Crystal, Symmetry, Functional, V/N [Å³/atom]
NiVTe2, "Pmna, no. 53", r²SCAN, 23.1
Cu6GeO8, "R-3m, no. 166", r2SCAN+U, 12.5
Y5AsS4, "I4/m, no. 87", r²SCAN, 21.8
Sb2TeI, "R-3m, no. 166", r2SCAN+rVV10, 35.2